DFT results

Calculations on Rb2CuAuI6 (I4/mmm) with HSE yield a lattice parameter a of 8.294 Å, a unit cell dimension c of 12.14 Å, a mass per unit volume of 4.741 g/cm3, an avg. NN distance r_NN of 2.901 Å and a mean nearest-neighbour (NN) separation for iodine of 2.587 Å.